Calculated properties

(010)-oriented Al5 Co6 Nb1 surface [#65], 12.2 Å slab by PBEsol -> net magnetic moment μ 0.00 μ_B/atom